According to r2SCAN+rVV10, a-Se44Te26As17Sb13 (remark: a learned potential made the glass; this method failed its lab check; its conductivities tend to be low) has an AF thermal conductivity at 100 K of 0.139 W m⁻¹ K⁻¹, an AF thermal conductivity at 150 K of 0.145 W m⁻¹ K⁻¹, an AF thermal conductivity at 200 K of 0.147 W m⁻¹ K⁻¹, an AF thermal conductivity at 250 K of 0.148 W m⁻¹ K⁻¹, an AF thermal conductivity at 400 K of 0.150 W m⁻¹ K⁻¹ and an AF thermal conductivity at 500 K of 0.150 W m⁻¹ K⁻¹. According to r2SCAN+rVV10, a-PbO-TeO2 (molar ratio 50:50) (remark: a learned potential made the glass; this method failed its lab check; its conductivities tend to be low) has an AF thermal conductivity at 600 K of 0.405 W m⁻¹ K⁻¹. At the r2SCAN+rVV10 level, a-Se94Si6 (remark: a learned potential made the glass; this method failed its lab check; its conductivities tend to be low) shows an AF thermal conductivity at 100 K of 0.124 W m⁻¹ K⁻¹, an AF thermal conductivity at 150 K of 0.130 W m⁻¹ K⁻¹, an AF thermal conductivity at 200 K of 0.132 W m⁻¹ K⁻¹, an AF thermal conductivity at 250 K of 0.133 W m⁻¹ K⁻¹, an AF thermal conductivity at 400 K of 0.135 W m⁻¹ K⁻¹ and an AF thermal conductivity at 500 K of 0.135 W m⁻¹ K⁻¹. According to r2SCAN+rVV10, a-Te58S22Ge20 (remark: a learned potential made the glass; this method failed its lab check; its conductivities tend to be low) has an AF thermal conductivity at 600 K of 0.128 W m⁻¹ K⁻¹. According to r2SCAN+rVV10, a-C0.5H0.5 (ρ = 2.273 g/cm³) (remark: a learned potential made the glass; the glass is under strong stress; this method failed its lab check; its conductivities tend to be low) has an AF thermal conductivity at 100 K of 0.406 W m⁻¹ K⁻¹, an AF thermal conductivity at 150 K of 0.701 W m⁻¹ K⁻¹, an AF thermal conductivity at 200 K of 0.963 W m⁻¹ K⁻¹, an AF thermal conductivity at 250 K of 1.19 W m⁻¹ K⁻¹, an AF thermal conductivity at 400 K of 1.69 W m⁻¹ K⁻¹ and an AF thermal conductivity at 500 K of 1.91 W m⁻¹ K⁻¹. At the r2SCAN+rVV10 level, a-Te32Sb28Se21Ge19 (remark: a learned potential made the glass; this method failed its lab check; its conductivities tend to be low) shows an AF thermal conductivity at 600 K of 0.159 W m⁻¹ K⁻¹. According to r2SCAN+rVV10, a-Ge36Te35Se29 (remark: a learned potential made the glass; this method failed its lab check; its conductivities tend to be low) has an AF thermal conductivity at 600 K of 0.142 W m⁻¹ K⁻¹. According to r2SCAN+rVV10, a-Si0.27C0.33N0.13H0.27 (ρ = 2.168 g/cm³) (remark: a learned potential made the glass; this method failed its lab check; its conductivities tend to be low) has an AF thermal conductivity at 100 K of 0.355 W m⁻¹ K⁻¹, an AF thermal conductivity at 150 K of 0.538 W m⁻¹ K⁻¹, an AF thermal conductivity at 200 K of 0.668 W m⁻¹ K⁻¹, an AF thermal conductivity at 250 K of 0.759 W m⁻¹ K⁻¹, an AF thermal conductivity at 400 K of 0.904 W m⁻¹ K⁻¹ and an AF thermal conductivity at 500 K of 0.950 W m⁻¹ K⁻¹. According to r2SCAN+rVV10, amorphous Si64Al27Ca9 oxynitride with 23% N (remark: a learned potential made the glass; this method failed its lab check; its conductivities tend to be low) has an AF thermal conductivity at 100 K of 0.463 W m⁻¹ K⁻¹, an AF thermal conductivity at 150 K of 0.684 W m⁻¹ K⁻¹, an AF thermal conductivity at 200 K of 0.842 W m⁻¹ K⁻¹, an AF thermal conductivity at 250 K of 0.957 W m⁻¹ K⁻¹, an AF thermal conductivity at 400 K of 1.16 W m⁻¹ K⁻¹ and an AF thermal conductivity at 500 K of 1.23 W m⁻¹ K⁻¹. At the r2SCAN+rVV10 level, amorphous Ge43Te33Se24 (remark: a learned potential made the glass; this method failed its lab check; its conductivities tend to be low) shows an AF thermal conductivity at 100 K of 0.146 W m⁻¹ K⁻¹, an AF thermal conductivity at 150 K of 0.154 W m⁻¹ K⁻¹, an AF thermal conductivity at 200 K of 0.157 W m⁻¹ K⁻¹, an AF thermal conductivity at 250 K of 0.158 W m⁻¹ K⁻¹, an AF thermal conductivity at 400 K of 0.160 W m⁻¹ K⁻¹ and an AF thermal conductivity at 500 K of 0.160 W m⁻¹ K⁻¹. At the r2SCAN+rVV10 level, a-As38Se36Ge26 (remark: a learned potential made the glass; this method failed its lab check; its conductivities tend to be low) shows an AF thermal conductivity at 100 K of 0.149 W m⁻¹ K⁻¹, an AF thermal conductivity at 150 K of 0.159 W m⁻¹ K⁻¹, an AF thermal conductivity at 200 K of 0.164 W m⁻¹ K⁻¹, an AF thermal conductivity at 250 K of 0.166 W m⁻¹ K⁻¹, an AF thermal conductivity at 400 K of 0.169 W m⁻¹ K⁻¹ and an AF thermal conductivity at 500 K of 0.170 W m⁻¹ K⁻¹. At the r2SCAN+rVV10 level, a-Si0.4Al0.31Hf0.29O1.51N0.23 (remark: a learned potential made the glass; this method failed its lab check; its conductivities tend to be low) shows an AF thermal conductivity at 600 K of 0.971 W m⁻¹ K⁻¹. According to r2SCAN+rVV10, a-Si0.3C0.34N0.19H0.17 (ρ = 2.119 g/cm³) (remark: a learned potential made the glass; this method failed its lab check; its conductivities tend to be low) has an AF thermal conductivity at 600 K of 0.982 W m⁻¹ K⁻¹. According to r2SCAN+rVV10, amorphous C36Si29H26N9 at 1.934 g/cm³ (remark: a learned potential made the glass; this method failed its lab check; its conductivities tend to be low) has an AF thermal conductivity at 100 K of 0.297 W m⁻¹ K⁻¹, an AF thermal conductivity at 150 K of 0.444 W m⁻¹ K⁻¹, an AF thermal conductivity at 200 K of 0.551 W m⁻¹ K⁻¹, an AF thermal conductivity at 250 K of 0.627 W m⁻¹ K⁻¹, an AF thermal conductivity at 400 K of 0.753 W m⁻¹ K⁻¹ and an AF thermal conductivity at 500 K of 0.794 W m⁻¹ K⁻¹. At the r2SCAN+rVV10 level, a-Al2O3-SiO2 (molar ratio 52.7:47.3) (remark: a learned potential made the glass; this method failed its lab check; its conductivities tend to be low) shows an AF thermal conductivity at 600 K of 1.49 W m⁻¹ K⁻¹. According to r2SCAN+rVV10, a-Al2O3-HfO2-SiO2 (molar ratio 51.5:28.8:19.7) (remark: a learned potential made the glass; this method failed its lab check; its conductivities tend to be low) has an AF thermal conductivity at 600 K of 1.25 W m⁻¹ K⁻¹. According to r2SCAN+rVV10, a-Si0.2C0.72H0.08 (ρ = 2.715 g/cm³) (remark: a learned potential made the glass; this method failed its lab check; its conductivities tend to be low) has an AF thermal conductivity at 100 K of 0.401 W m⁻¹ K⁻¹, an AF thermal conductivity at 150 K of 0.668 W m⁻¹ K⁻¹, an AF thermal conductivity at 200 K of 0.892 W m⁻¹ K⁻¹, an AF thermal conductivity at 250 K of 1.07 W m⁻¹ K⁻¹, an AF thermal conductivity at 400 K of 1.40 W m⁻¹ K⁻¹ and an AF thermal conductivity at 500 K of 1.53 W m⁻¹ K⁻¹. According to r2SCAN+rVV10, a-SnO2-Ga2O3-ZnO (molar ratio 75:19:6) (remark: a learned potential made the glass; this method failed its lab check; its conductivities tend to be low) has an AF thermal conductivity at 600 K of 0.975 W m⁻¹ K⁻¹. According to r2SCAN+rVV10, a-Hf0.68Al0.17Si0.15O0.77N0.77 (remark: a learned potential made the glass; this method failed its lab check; its conductivities tend to be low) has an AF thermal conductivity at 100 K of 0.340 W m⁻¹ K⁻¹, an AF thermal conductivity at 150 K of 0.471 W m⁻¹ K⁻¹, an AF thermal conductivity at 200 K of 0.578 W m⁻¹ K⁻¹, an AF thermal conductivity at 250 K of 0.661 W m⁻¹ K⁻¹, an AF thermal conductivity at 400 K of 0.805 W m⁻¹ K⁻¹ and an AF thermal conductivity at 500 K of 0.853 W m⁻¹ K⁻¹. At the r2SCAN+rVV10 level, amorphous Zr55Nb25Al20 oxide (remark: a learned potential made the glass; this method failed its lab check; its conductivities tend to be low) shows an AF thermal conductivity at 600 K of 1.19 W m⁻¹ K⁻¹. At the r2SCAN+rVV10 level, amorphous Si53C47 at 2.259 g/cm³ (remark: a learned potential made the glass; this method failed its lab check; its conductivities tend to be low) shows an AF thermal conductivity at 600 K of 1.09 W m⁻¹ K⁻¹. At the r2SCAN+rVV10 level, a-Sb36Se33Ge31 (remark: a learned potential made the glass; this method failed its lab check; its conductivities tend to be low) shows an AF thermal conductivity at 100 K of 0.159 W m⁻¹ K⁻¹, an AF thermal conductivity at 150 K of 0.167 W m⁻¹ K⁻¹, an AF thermal conductivity at 200 K of 0.171 W m⁻¹ K⁻¹, an AF thermal conductivity at 250 K of 0.172 W m⁻¹ K⁻¹, an AF thermal conductivity at 400 K of 0.174 W m⁻¹ K⁻¹ and an AF thermal conductivity at 500 K of 0.174 W m⁻¹ K⁻¹. According to r2SCAN+rVV10, a-Te83Sb9Ge8 (remark: a learned potential made the glass; this method failed its lab check; its conductivities tend to be low) has an AF thermal conductivity at 100 K of 0.136 W m⁻¹ K⁻¹, an AF thermal conductivity at 150 K of 0.140 W m⁻¹ K⁻¹, an AF thermal conductivity at 200 K of 0.142 W m⁻¹ K⁻¹, an AF thermal conductivity at 250 K of 0.143 W m⁻¹ K⁻¹, an AF thermal conductivity at 400 K of 0.144 W m⁻¹ K⁻¹ and an AF thermal conductivity at 500 K of 0.144 W m⁻¹ K⁻¹. At the r2SCAN+rVV10 level, a-Se51Ge34As15 (remark: a learned potential made the glass; this method failed its lab check; its conductivities tend to be low) shows an AF thermal conductivity at 600 K of 0.170 W m⁻¹ K⁻¹. According to r2SCAN+rVV10, a-Se71Ge16Sb13 (remark: a learned potential made the glass; this method failed its lab check; its conductivities tend to be low) has an AF thermal conductivity at 100 K of 0.130 W m⁻¹ K⁻¹, an AF thermal conductivity at 150 K of 0.137 W m⁻¹ K⁻¹, an AF thermal conductivity at 200 K of 0.140 W m⁻¹ K⁻¹, an AF thermal conductivity at 250 K of 0.142 W m⁻¹ K⁻¹, an AF thermal conductivity at 400 K of 0.143 W m⁻¹ K⁻¹ and an AF thermal conductivity at 500 K of 0.144 W m⁻¹ K⁻¹. At the r2SCAN+rVV10 level, amorphous Hf66Si21Al13 oxynitride with 10% N (remark: a learned potential made the glass; this method failed its lab check; its conductivities tend to be low) shows an AF thermal conductivity at 100 K of 0.362 W m⁻¹ K⁻¹, an AF thermal conductivity at 150 K of 0.503 W m⁻¹ K⁻¹, an AF thermal conductivity at 200 K of 0.612 W m⁻¹ K⁻¹, an AF thermal conductivity at 250 K of 0.693 W m⁻¹ K⁻¹, an AF thermal conductivity at 400 K of 0.831 W m⁻¹ K⁻¹ and an AF thermal conductivity at 500 K of 0.875 W m⁻¹ K⁻¹. At the r2SCAN+rVV10 level, a-SiO2-K2O-P2O5-Na2O (molar ratio 66.7:20:10:3.3) (remark: a learned potential made the glass; this method failed its lab check; its conductivities tend to be low) shows an AF thermal conductivity at 600 K of 0.622 W m⁻¹ K⁻¹. According to r2SCAN+rVV10, amorphous Al63Sr21K16 oxide (remark: a learned potential made the glass; this method failed its lab check; its conductivities tend to be low) has an AF thermal conductivity at 100 K of 0.410 W m⁻¹ K⁻¹, an AF thermal conductivity at 150 K of 0.564 W m⁻¹ K⁻¹, an AF thermal conductivity at 200 K of 0.669 W m⁻¹ K⁻¹, an AF thermal conductivity at 250 K of 0.744 W m⁻¹ K⁻¹, an AF thermal conductivity at 400 K of 0.867 W m⁻¹ K⁻¹ and an AF thermal conductivity at 500 K of 0.907 W m⁻¹ K⁻¹. According to r2SCAN+rVV10, amorphous ZrO2-doped La2O3 (18.2 mol% ZrO2) (remark: a learned potential made the glass; this method failed its lab check; its conductivities tend to be low) has an AF thermal conductivity at 600 K of 0.766 W m⁻¹ K⁻¹. According to r2SCAN+rVV10, a-Ta2O5-La2O3 (molar ratio 58:42) (remark: a learned potential made the glass; this method failed its lab check; its conductivities tend to be low) has an AF thermal conductivity at 600 K of 0.793 W m⁻¹ K⁻¹. At the r2SCAN+rVV10 level, a-Se81Ge11Te8 (remark: a learned potential made the glass; this method failed its lab check; its conductivities tend to be low) shows an AF thermal conductivity at 100 K of 0.122 W m⁻¹ K⁻¹, an AF thermal conductivity at 150 K of 0.127 W m⁻¹ K⁻¹, an AF thermal conductivity at 200 K of 0.130 W m⁻¹ K⁻¹, an AF thermal conductivity at 250 K of 0.131 W m⁻¹ K⁻¹, an AF thermal conductivity at 400 K of 0.132 W m⁻¹ K⁻¹ and an AF thermal conductivity at 500 K of 0.132 W m⁻¹ K⁻¹. At the r2SCAN+rVV10 level, a-Te64Se19As17 (remark: a learned potential made the glass; this method failed its lab check; its conductivities tend to be low) shows an AF thermal conductivity at 100 K of 0.127 W m⁻¹ K⁻¹, an AF thermal conductivity at 150 K of 0.131 W m⁻¹ K⁻¹, an AF thermal conductivity at 200 K of 0.132 W m⁻¹ K⁻¹, an AF thermal conductivity at 250 K of 0.133 W m⁻¹ K⁻¹, an AF thermal conductivity at 400 K of 0.134 W m⁻¹ K⁻¹ and an AF thermal conductivity at 500 K of 0.134 W m⁻¹ K⁻¹.